{"compound": "a bilayer of GaSe-type GaInS2 (S-Ga-In-S from the bottom) on HfSe2 sliding from AbC AbbA to AbC BccB stacking", "system": "sites lettered from the bottom, anions in capitals, strained to a common lattice", "method": "r²SCAN+rVV10", "remark": "not checked against measurements", "a [Å]": 3.728, "HfSe2 layer strain (biaxial) [%]": -0.54, "biaxial strain of the GaSe-type GaInS2 (S-Ga-In-S from the bottom) layer [%]": 0.51, "magnitude of the electrostatic potential step across a lone GaSe-type GaInS2 layer on this lattice [V]": 0.381, "shift in the vacuum electrostatic potential step, Δ(V_above − V_below) [mV]": -33.4, "half the magnitude of the change in 2D out-of-plane polarization on switching [pC/m]": 0.148}